Calculated properties

When V substituting for Nb in NbRu2Al (Fm-3m) (1 in 8) is calculated with r2SCAN, the cell parameter a is 6.132 Å, the average bond length at the dopant site (8 nearest neighbors) is 2.616 Å and the change in cell volume per atom is -1.101 %.
When the (010) surface plane of strontium nitride (SrN6) (Fddd) (11.5 Å thin film) is calculated with LDA, the ionization potential (IP) is 6.0 eV.
When the (110) surface plane of strontium yttrium oxide (SrYO) (C2/m) (7.8 Å thin film) is calculated with PBEsol (remark: doubtful: the cells may differ in a second way, such as a distortion that only some of them made, so their differences needn't come from the stated change), the surface energy γ is 0.6 J/m2.
We ran BEEF-vdW on Ga on the Zn site (Ga_Zn) (site 1 of 2) in Hf-Au-Zn compound HfAu5Zn4 (P4/mmm) (substituted fraction x = 1/16) and found that its DOS near EF (about ±0.4 eV) is 0.388 states/eV per atom.
We ran r2SCAN on indium gallium nitride (In2GaN3) (P-3m1) and found that its calculated E_gap is 0.9 eV.
We ran r2SCAN on the (010) surface plane of Co-Pt-Ni compound Co2PtNi4 (Imm2) (3.5 Å thin film) and found that its WF is 4.9 eV.
We ran CHGNet 0.3.0 (machine-learned potential) on MnHfF6 (R-3) and found that its lowest optical-branch frequency at the BZ center (negative for an imaginary mode) is 46.85 cm⁻¹.
When Al on the Fe site (Al_Fe) in ε-Fe3Ge (substituted fraction x = 1/18) is calculated with PBEsol, the cell parameter a is 5.071 Å, the cell length c is 4.150 Å, the average bond length at the dopant site (12 nearest neighbors) is 2.559 Å and the change in cell volume per atom is 0.492 %.